Relaxed structures from a DFT study of Sc on Ga's site at the threading edge (a-type) dislocation in GaN (P63mc)

They can include metastable forms and reference structures, such as a clean host or a free molecule. Learned potentials proposed many of the starting structures, and made any amorphous part.

The defect in the dipole's cell (Ga339N340Sc), relaxed in r2SCAN:
680
Lattice="27.1075 0 -0.0001 1.6682 27.6389 -0.0003 0 0 10.3674" pbc="T T T"
Ga 19.481 0.199 0.002
Ga 22.847 0.243 0.003
Ga 16.112 0.295 0.004
Ga 26.241 0.384 0.001
Ga 12.714 0.485 0.002
Ga 2.541 0.556 0.001
Ga 5.941 0.696 0.001
Ga 9.312 0.67 0.001
Ga 17.838 2.94 -0.001
Ga 21.156 2.913 -0.001
Ga 14.494 3.063 -0.001
Ga 7.633 3.459 0
Ga 10.701 17.377 -0.001
Ga 15.425 19.959 -0.001
Ga 2.882 20.086 0
Ga 12.333 20.103 0.001
Ga 6.032 20.169 -0.001
Ga 9.192 20.175 0
Ga 24.766 22.524 0.001
Ga 17.522 22.558 0.002
Ga 28.131 22.723 -0.001
Ga 14.173 22.766 0
Ga 7.614 22.909 -0.001
Ga 10.885 22.881 -0.001
Ga 22.852 25.133 0.011
Ga 19.431 25.157 0.012
Ga 16.004 25.348 0.003
Ga 26.284 25.287 0.003
Ga 2.579 25.462 0.001
Ga 12.618 25.536 0.001
Ga 5.946 25.591 0
Ga 9.279 25.621 0
Ga 21.162 19.08 0.12
N 18.025 8.426 1.946
N 21.158 8.381 1.946
N 24.297 8.431 1.945
N 14.929 8.562 1.946
N 27.404 8.574 1.944
N 3.318 8.799 1.935
N 11.912 8.778 1.938
N 6.134 9.197 1.886
N 9.094 9.176 1.889
N 19.625 11.173 1.936
N 22.693 11.172 1.936
N 16.585 11.305 1.938
N 25.74 11.303 1.937
N 1.626 11.535 1.936
N 13.596 11.528 1.938
N 4.56 11.83 1.921
N 10.666 11.818 1.923
N 7.617 11.943 1.917
N 21.158 13.917 1.923
N 18.142 14.029 1.929
N 24.178 14.019 1.927
N 15.174 14.284 1.937
N 27.15 14.278 1.935
N 3.021 14.524 1.933
N 12.2 14.522 1.935
N 6.071 14.66 1.932
N 9.157 14.659 1.932
N 19.672 16.713 1.909
N 22.646 16.696 1.907
N 16.748 17.034 1.935
N 25.571 17.016 1.932
N 1.458 17.242 1.938
N 13.757 17.253 1.939
N 4.515 17.384 1.939
N 7.613 17.433 1.94
N 10.708 17.389 1.94
N 21.164 19.471 1.887
N 18.412 19.775 1.932
N 23.905 19.751 1.929
N 26.899 19.948 1.937
N 15.415 19.974 1.94
N 2.886 20.087 1.944
N 12.329 20.107 1.946
N 6.033 20.167 1.946
N 9.191 20.174 1.947
N 19.481 0.172 1.97
N 22.84 0.207 1.969
N 16.119 0.262 1.971
N 26.238 0.348 1.965
N 2.539 0.522 1.965
N 12.718 0.453 1.969
N 9.314 0.647 1.972
N 5.941 0.673 1.971
N 17.839 2.919 1.963
N 21.154 2.891 1.962
N 14.496 3.036 1.965
N 24.486 2.951 1.962
N 0.752 3.087 1.962
N 11.094 3.237 1.97
N 4.169 3.275 1.968
N 7.634 3.448 1.982
N 19.528 5.625 1.956
N 22.788 5.633 1.956
N 16.264 5.698 1.958
N 26.069 5.718 1.957
N 12.961 5.85 1.963
N 2.288 5.879 1.961
N 9.557 6.123 1.974
N 5.704 6.152 1.972
N 21.131 22.327 2.019
N 17.545 22.543 1.971
N 24.744 22.507 1.969
N 14.177 22.749 1.961
N 28.128 22.7 1.958
N 4.333 22.835 1.956
N 7.613 22.894 1.956
N 10.885 22.866 1.958
N 19.435 25.114 1.984
N 22.849 25.088 1.983
N 16.006 25.318 1.969
N 26.284 25.252 1.967
N 2.578 25.429 1.962
N 12.62 25.511 1.966
N 5.944 25.566 1.963
N 9.279 25.599 1.964
Ga 19.49 2.022 2.593
Ga 16.146 2.111 2.594
Ga 22.829 2.054 2.593
Ga 26.2 2.185 2.593
Ga 12.758 2.299 2.596
Ga 2.496 2.361 2.595
Ga 5.926 2.533 2.598
Ga 9.334 2.508 2.599
Ga 21.158 4.732 2.591
Ga 17.879 4.762 2.591
Ga 24.447 4.79 2.591
Ga 0.663 4.921 2.591
Ga 14.577 4.878 2.592
Ga 4.057 5.112 2.595
Ga 11.202 5.077 2.597
Ga 7.643 5.314 2.635
Ga 16.43 7.536 2.592
Ga 19.577 7.465 2.591
Ga 22.743 7.471 2.591
Ga 25.899 7.554 2.591
Ga 1.901 7.7 2.592
Ga 13.33 7.677 2.593
Ga 4.911 7.912 2.591
Ga 10.318 7.89 2.594
Ga 21.159 10.212 2.589
Ga 18.068 10.26 2.591
Ga 24.254 10.264 2.59
Ga 15.019 10.403 2.591
Ga 27.31 10.412 2.59
Ga 3.197 10.638 2.586
Ga 12.029 10.622 2.587
Ga 6.113 10.985 2.585
Ga 9.113 10.97 2.587
Ga 19.622 12.994 2.585
Ga 22.694 12.993 2.585
Ga 16.587 13.137 2.587
Ga 25.736 13.133 2.586
Ga 1.609 13.378 2.585
Ga 13.612 13.374 2.586
Ga 4.58 13.641 2.588
Ga 10.643 13.631 2.589
Ga 7.614 13.742 2.588
Ga 21.155 15.721 2.577
Ga 18.124 15.848 2.581
Ga 24.194 15.835 2.58
Ga 15.183 16.13 2.586
Ga 27.14 16.121 2.585
Ga 3.025 16.35 2.589
Ga 12.195 16.35 2.589
Ga 6.075 16.478 2.59
Ga 9.15 16.478 2.59
Ga 19.704 18.524 2.561
Ga 22.613 18.503 2.559
Ga 16.844 18.882 2.586
Ga 25.471 18.859 2.585
Ga 1.379 19.077 2.588
Ga 13.833 19.09 2.589
Ga 4.479 19.213 2.589
Ga 10.743 19.219 2.59
Ga 7.613 19.261 2.589
Ga 19.198 21.504 2.581
Ga 23.091 21.47 2.584
Ga 26.508 21.75 2.581
Ga 15.789 21.782 2.582
Ga 2.716 21.911 2.585
Ga 12.495 21.934 2.587
Ga 5.988 21.997 2.588
Ga 9.24 22.005 2.588
Ga 21.137 24.18 2.604
Ga 24.611 24.338 2.589
Ga 17.669 24.378 2.589
Ga 28.028 24.527 2.589
Ga 14.268 24.583 2.59
Ga 4.29 24.668 2.59
Ga 7.617 24.731 2.59
Ga 10.929 24.703 2.59
Ga 22.833 26.949 2.595
Ga 19.454 26.976 2.595
Ga 26.237 27.09 2.593
Ga 16.049 27.162 2.594
Ga 2.538 27.263 2.593
Ga 5.934 27.41 2.592
Ga 9.29 27.447 2.593
Ga 12.649 27.357 2.593
Ga 7.608 8.457 2.716
N 21.159 4.748 4.549
N 17.882 4.777 4.55
N 24.445 4.809 4.548
N 0.656 4.944 4.549
N 16.437 7.532 4.537
N 19.579 7.466 4.538
N 22.741 7.474 4.538
N 25.891 7.553 4.535
N 1.881 7.69 4.53
N 13.349 7.664 4.533
N 4.874 7.886 4.52
N 10.352 7.863 4.523
N 7.606 8.161 4.509
N 18.063 10.248 4.532
N 21.159 10.205 4.531
N 24.259 10.254 4.53
N 15.012 10.383 4.532
N 27.317 10.394 4.53
N 3.205 10.619 4.526
N 12.019 10.6 4.528
N 6.128 10.943 4.503
N 9.097 10.926 4.505
N 19.614 12.979 4.522
N 22.701 12.978 4.521
N 16.57 13.115 4.525
N 25.753 13.113 4.524
N 13.595 13.35 4.53
N 1.625 13.356 4.528
N 4.595 13.618 4.521
N 10.628 13.607 4.522
N 7.614 13.721 4.518
N 21.154 15.696 4.505
N 18.104 15.82 4.512
N 24.213 15.807 4.51
N 15.172 16.106 4.529
N 27.151 16.099 4.527
N 3.035 16.332 4.529
N 12.184 16.331 4.531
N 6.079 16.465 4.529
N 9.145 16.464 4.529
N 22.636 18.445 4.471
N 19.678 18.466 4.474
N 25.462 18.836 4.524
N 16.852 18.857 4.527
N 1.375 19.063 4.535
N 13.837 19.074 4.537
N 4.478 19.207 4.537
N 10.744 19.211 4.538
N 7.613 19.257 4.538
N 2.711 21.922 4.549
N 12.5 21.941 4.55
N 5.987 22.007 4.547
N 9.242 22.014 4.548
N 19.491 2.045 4.558
N 16.145 2.135 4.558
N 22.831 2.079 4.556
N 26.201 2.217 4.554
N 12.756 2.329 4.561
N 2.497 2.394 4.558
N 9.33 2.532 4.569
N 5.928 2.557 4.568
N 14.582 4.895 4.552
N 4.051 5.138 4.559
N 11.206 5.102 4.561
N 7.639 5.325 4.593
N 19.197 21.52 4.574
N 23.087 21.49 4.573
N 15.797 21.789 4.554
N 26.499 21.76 4.552
N 21.136 24.199 4.595
N 17.668 24.409 4.561
N 24.61 24.37 4.56
N 14.268 24.608 4.557
N 28.027 24.557 4.554
N 4.291 24.693 4.553
N 10.929 24.723 4.554
N 7.618 24.751 4.553
N 19.453 27 4.566
N 22.832 26.973 4.565
N 26.239 27.124 4.558
N 16.045 27.194 4.561
N 2.54 27.298 4.556
N 5.936 27.438 4.559
N 12.645 27.384 4.561
N 9.289 27.471 4.56
Ga 19.481 0.196 5.188
Ga 22.842 0.235 5.186
Ga 16.116 0.289 5.186
Ga 26.24 0.383 5.185
Ga 12.715 0.484 5.186
Ga 2.541 0.556 5.184
Ga 5.941 0.696 5.184
Ga 9.312 0.669 5.185
Ga 17.839 2.939 5.183
Ga 21.155 2.911 5.183
Ga 24.487 2.976 5.182
Ga 0.751 3.118 5.181
Ga 14.495 3.061 5.182
Ga 4.17 3.309 5.181
Ga 11.093 3.268 5.182
Ga 7.633 3.458 5.183
Ga 19.53 5.635 5.18
Ga 22.787 5.643 5.179
Ga 16.268 5.706 5.179
Ga 26.065 5.73 5.177
Ga 2.281 5.891 5.172
Ga 12.967 5.859 5.174
Ga 9.555 6.146 5.17
Ga 5.706 6.181 5.169
Ga 18.026 8.418 5.181
Ga 21.159 8.377 5.18
Ga 24.297 8.425 5.18
Ga 14.933 8.547 5.182
Ga 27.4 8.56 5.18
Ga 3.309 8.778 5.178
Ga 11.919 8.755 5.181
Ga 6.163 9.14 5.157
Ga 9.061 9.118 5.16
Ga 19.621 11.159 5.18
Ga 22.698 11.159 5.18
Ga 16.574 11.285 5.181
Ga 25.75 11.286 5.18
Ga 1.637 11.514 5.177
Ga 13.585 11.505 5.178
Ga 4.58 11.802 5.174
Ga 10.645 11.788 5.175
Ga 7.616 11.918 5.173
Ga 21.158 13.896 5.177
Ga 18.127 14.005 5.178
Ga 24.193 13.996 5.177
Ga 15.157 14.261 5.178
Ga 27.167 14.257 5.176
Ga 3.038 14.502 5.179
Ga 12.182 14.499 5.18
Ga 6.078 14.645 5.179
Ga 9.149 14.643 5.179
Ga 19.658 16.669 5.172
Ga 22.659 16.655 5.171
Ga 16.738 17.013 5.176
Ga 25.58 16.996 5.175
Ga 1.466 17.225 5.181
Ga 13.749 17.233 5.182
Ga 4.52 17.374 5.182
Ga 7.613 17.425 5.182
Ga 10.702 17.377 5.183
Ga 18.446 19.748 5.177
Ga 23.869 19.725 5.174
Ga 26.878 19.938 5.183
Ga 15.434 19.961 5.184
Ga 2.878 20.086 5.183
Ga 12.337 20.103 5.184
Ga 6.031 20.168 5.183
Ga 9.193 20.174 5.183
Ga 24.734 22.532 5.181
Ga 17.551 22.568 5.183
Ga 28.121 22.722 5.181
Ga 14.184 22.766 5.182
Ga 4.331 22.853 5.182
Ga 7.614 22.909 5.183
Ga 10.888 22.88 5.183
Ga 19.429 25.139 5.194
Ga 22.851 25.113 5.193
Ga 16.005 25.347 5.187
Ga 26.283 25.285 5.187
Ga 2.578 25.46 5.185
Ga 12.62 25.534 5.185
Ga 5.946 25.59 5.184
Ga 9.28 25.62 5.184
Ga 21.163 19.184 5.307
Ga 21.12 22.334 5.261
N 26.238 0.348 7.148
N 2.539 0.522 7.149
N 17.839 2.919 7.147
N 21.154 2.891 7.146
N 14.496 3.037 7.149
N 24.486 2.951 7.145
N 0.752 3.087 7.146
N 19.528 5.625 7.14
N 22.788 5.632 7.139
N 16.264 5.698 7.142
N 26.069 5.718 7.14
N 12.96 5.85 7.147
N 2.288 5.879 7.144
N 18.025 8.426 7.13
N 21.158 8.38 7.129
N 24.297 8.43 7.129
N 14.929 8.562 7.129
N 27.404 8.573 7.127
N 3.318 8.799 7.118
N 11.912 8.778 7.122
N 6.134 9.197 7.07
N 9.094 9.176 7.073
N 19.625 11.173 7.12
N 22.693 11.171 7.119
N 16.584 11.304 7.122
N 25.74 11.302 7.12
N 1.626 11.535 7.12
N 13.596 11.528 7.122
N 4.561 11.83 7.105
N 10.666 11.818 7.107
N 7.617 11.943 7.101
N 21.158 13.916 7.107
N 18.141 14.027 7.111
N 24.179 14.016 7.11
N 15.173 14.283 7.121
N 27.151 14.277 7.119
N 3.021 14.523 7.117
N 12.199 14.521 7.118
N 6.071 14.66 7.115
N 9.157 14.659 7.116
N 19.671 16.708 7.091
N 22.647 16.691 7.089
N 16.746 17.032 7.117
N 25.573 17.013 7.115
N 1.459 17.242 7.121
N 13.756 17.252 7.123
N 4.515 17.384 7.123
N 7.613 17.433 7.124
N 10.707 17.389 7.124
N 21.165 19.467 7.101
N 23.913 19.738 7.102
N 18.405 19.763 7.105
N 26.901 19.947 7.122
N 15.413 19.974 7.124
N 2.887 20.087 7.127
N 12.328 20.107 7.129
N 6.033 20.167 7.13
N 9.191 20.174 7.13
N 17.532 22.547 7.146
N 24.757 22.511 7.145
N 28.132 22.702 7.139
N 4.334 22.835 7.139
N 14.173 22.75 7.142
N 7.613 22.894 7.14
N 10.884 22.866 7.14
N 2.578 25.429 7.145
N 12.619 25.511 7.149
N 5.944 25.566 7.146
N 9.279 25.599 7.148
N 19.481 0.171 7.156
N 22.841 0.208 7.151
N 16.118 0.263 7.153
N 12.718 0.454 7.152
N 9.313 0.647 7.155
N 5.941 0.673 7.154
N 11.094 3.237 7.153
N 4.169 3.275 7.151
N 7.634 3.448 7.166
N 9.557 6.123 7.158
N 5.704 6.152 7.156
N 21.123 22.323 7.24
N 19.427 25.119 7.162
N 22.855 25.091 7.162
N 16.005 25.319 7.153
N 26.284 25.252 7.151
Ga 19.703 18.517 7.742
Ga 22.614 18.495 7.74
Ga 19.49 2.023 7.777
Ga 16.145 2.112 7.777
Ga 22.83 2.055 7.776
Ga 26.2 2.186 7.777
Ga 12.758 2.299 7.779
Ga 2.496 2.361 7.779
Ga 5.926 2.533 7.782
Ga 9.333 2.508 7.782
Ga 21.158 4.733 7.775
Ga 17.879 4.762 7.775
Ga 24.447 4.79 7.774
Ga 0.663 4.921 7.774
Ga 14.577 4.878 7.775
Ga 4.057 5.112 7.779
Ga 11.202 5.078 7.78
Ga 7.643 5.314 7.818
Ga 16.43 7.536 7.776
Ga 19.577 7.464 7.775
Ga 22.743 7.471 7.774
Ga 25.899 7.554 7.775
Ga 1.901 7.7 7.776
Ga 13.33 7.677 7.777
Ga 4.911 7.912 7.775
Ga 10.318 7.89 7.777
Ga 21.159 10.212 7.773
Ga 18.067 10.26 7.774
Ga 24.254 10.263 7.773
Ga 15.019 10.402 7.774
Ga 27.31 10.411 7.773
Ga 3.197 10.638 7.77
Ga 12.029 10.622 7.771
Ga 6.113 10.985 7.769
Ga 9.113 10.97 7.77
Ga 19.622 12.993 7.769
Ga 22.695 12.992 7.768
Ga 16.586 13.136 7.77
Ga 25.737 13.132 7.769
Ga 1.609 13.377 7.769
Ga 13.611 13.373 7.77
Ga 4.58 13.641 7.772
Ga 10.643 13.631 7.772
Ga 7.614 13.742 7.772
Ga 21.155 15.719 7.758
Ga 18.122 15.845 7.762
Ga 24.196 15.832 7.761
Ga 15.181 16.128 7.769
Ga 27.142 16.119 7.768
Ga 3.026 16.35 7.772
Ga 12.194 16.35 7.773
Ga 6.075 16.478 7.773
Ga 9.15 16.478 7.774
Ga 16.838 18.876 7.771
Ga 25.478 18.852 7.769
Ga 1.382 19.076 7.772
Ga 13.83 19.089 7.773
Ga 4.48 19.213 7.772
Ga 10.742 19.219 7.773
Ga 7.613 19.261 7.773
Ga 23.161 21.449 7.768
Ga 19.132 21.487 7.768
Ga 26.52 21.749 7.765
Ga 15.777 21.782 7.766
Ga 2.719 21.911 7.769
Ga 12.492 21.934 7.77
Ga 5.988 21.997 7.771
Ga 9.239 22.005 7.772
Ga 21.135 24.218 7.777
Ga 24.614 24.339 7.778
Ga 17.666 24.38 7.778
Ga 28.03 24.528 7.774
Ga 14.266 24.584 7.774
Ga 4.29 24.668 7.773
Ga 7.617 24.731 7.774
Ga 10.928 24.703 7.774
Ga 19.45 26.981 7.78
Ga 22.836 26.953 7.78
Ga 26.238 27.091 7.777
Ga 16.048 27.163 7.778
Ga 2.539 27.263 7.776
Ga 5.934 27.41 7.776
Ga 9.289 27.447 7.777
Ga 12.648 27.358 7.777
Ga 7.608 8.457 7.9
N 19.491 2.048 9.741
N 16.142 2.14 9.742
N 22.833 2.085 9.739
N 26.202 2.218 9.738
N 12.755 2.33 9.744
N 2.497 2.395 9.742
N 21.159 4.749 9.732
N 17.881 4.778 9.734
N 24.446 4.811 9.731
N 0.657 4.944 9.733
N 14.581 4.897 9.736
N 4.051 5.138 9.742
N 11.205 5.102 9.745
N 16.437 7.532 9.721
N 19.579 7.466 9.722
N 22.741 7.474 9.721
N 25.892 7.553 9.719
N 1.882 7.69 9.714
N 13.348 7.664 9.717
N 4.875 7.886 9.704
N 10.352 7.862 9.707
N 7.606 8.161 9.693
N 18.062 10.247 9.715
N 21.159 10.204 9.714
N 24.259 10.253 9.714
N 15.01 10.382 9.715
N 27.318 10.393 9.713
N 3.206 10.618 9.71
N 12.018 10.6 9.712
N 6.128 10.942 9.687
N 9.097 10.925 9.689
N 19.613 12.977 9.705
N 22.702 12.976 9.705
N 16.567 13.11 9.709
N 25.756 13.109 9.707
N 13.593 13.348 9.713
N 1.627 13.354 9.711
N 4.596 13.617 9.704
N 10.627 13.606 9.706
N 7.614 13.72 9.701
N 21.154 15.692 9.689
N 18.094 15.809 9.694
N 24.223 15.797 9.692
N 15.165 16.101 9.712
N 27.156 16.094 9.71
N 3.038 16.331 9.713
N 12.181 16.33 9.714
N 6.08 16.464 9.712
N 9.145 16.463 9.713
N 19.653 18.445 9.656
N 22.661 18.425 9.653
N 16.835 18.845 9.711
N 25.478 18.825 9.708
N 1.382 19.061 9.719
N 13.829 19.072 9.72
N 4.481 19.206 9.721
N 10.741 19.211 9.722
N 7.613 19.257 9.721
N 19.09 21.487 9.742
N 23.194 21.457 9.741
N 15.771 21.789 9.737
N 26.525 21.761 9.735
N 2.718 21.922 9.732
N 12.493 21.941 9.733
N 5.988 22.007 9.731
N 9.24 22.014 9.731
N 17.665 24.408 9.749
N 24.613 24.369 9.748
N 14.265 24.609 9.741
N 28.03 24.558 9.738
N 4.292 24.693 9.737
N 10.928 24.723 9.738
N 7.618 24.751 9.737
N 22.842 26.989 9.749
N 26.241 27.126 9.741
N 16.043 27.195 9.745
N 2.541 27.299 9.74
N 5.937 27.438 9.742
N 12.644 27.386 9.744
N 9.289 27.471 9.743
N 9.33 2.532 9.753
N 5.928 2.557 9.752
N 7.639 5.326 9.777
N 21.136 24.277 9.756
N 19.444 27.015 9.75
Ga 6.164 9.14 10.341
Ga 9.061 9.118 10.343
Sc 21.14 22.247 10.304
Ga 24.488 2.978 10.366
Ga 0.752 3.118 10.365
Ga 4.17 3.309 10.365
Ga 11.092 3.268 10.366
Ga 19.53 5.635 10.364
Ga 22.787 5.644 10.363
Ga 16.268 5.706 10.362
Ga 26.066 5.731 10.361
Ga 2.281 5.891 10.355
Ga 12.966 5.859 10.358
Ga 9.555 6.147 10.354
Ga 5.707 6.181 10.353
Ga 18.025 8.418 10.365
Ga 21.159 8.376 10.364
Ga 24.297 8.424 10.364
Ga 14.932 8.546 10.366
Ga 27.4 8.56 10.364
Ga 3.31 8.777 10.362
Ga 11.919 8.755 10.364
Ga 19.621 11.157 10.364
Ga 22.698 11.157 10.364
Ga 16.573 11.283 10.365
Ga 25.751 11.283 10.364
Ga 1.637 11.513 10.361
Ga 13.584 11.504 10.362
Ga 4.58 11.802 10.358
Ga 10.645 11.788 10.359
Ga 7.616 11.918 10.356
Ga 21.158 13.891 10.361
Ga 18.123 13.997 10.363
Ga 24.197 13.989 10.362
Ga 15.154 14.258 10.361
Ga 27.169 14.254 10.36
Ga 3.039 14.502 10.363
Ga 12.181 14.498 10.363
Ga 6.078 14.645 10.363
Ga 9.149 14.643 10.363
Ga 19.646 16.648 10.357
Ga 22.67 16.634 10.356
Ga 16.731 17.007 10.361
Ga 25.587 16.99 10.36
Ga 1.469 17.223 10.365
Ga 13.745 17.232 10.366
Ga 4.521 17.373 10.366
Ga 7.613 17.425 10.366
Ga 18.422 19.736 10.365
Ga 23.891 19.713 10.363
Ga 26.887 19.936 10.366
Ga 4.334 22.853 10.366
